Compound & Symmetry & System & Theory & Result \\
\hline
La2Rh2O7 & Fd-3m & - & DFT-r2SCAN & E_f -2.22 eV per atom \\
La2CaSi2S2 & R-3m & (10-17) facet & DFT-r2SCAN & electron work function 2.80 eV \\
Mn2MgCaO4 & Cmmm & - & DFT-r2SCAN & volume 11.0 A^3/atom \\
Mo3Rb2O10 & C2/c & window: 120 400 & DFT-r2SCAN & dominant Raman peak position (120–400 cm⁻¹ window) 222 cm^-1; Raman scattering efficiency of the strongest peak in the 120–400 cm⁻¹ range 49.9 10⁻⁹ per cm and steradian; Raman efficiency summed over all non-longitudinal modes between 120 and 400 cm⁻¹ 299.9 10⁻⁹ per cm and steradian; peak area of the strongest Raman mode in the 120–400 cm⁻¹ region normalized to the area of the entire spectrum 6 %; maximum zone-center phonon frequency without the nonanalytic correction 985 cm^-1 \\
Ti2Mo2N3 & I4/mmm & - & DFT-r2SCAN & volume 10.7 A^3/atom \\
Ni2YSi2 & I4/mmm & - & DFT-r2SCAN & E_f -0.87 eV per atom \\
ordered Hf0.5Ti0.5N & P6_3/mmc & - & DFT-r2SCAN & B_0 284 GPa \\
YCaSe2 & P4/mmm & - & phonons alone in r²SCAN, at 300 K & r2SCAN electron mean free path at 300 K, including any spin-orbit correction 8.2 nm; phonon contribution to the electrical resistivity at 300 K 24.96 μΩ-cm \\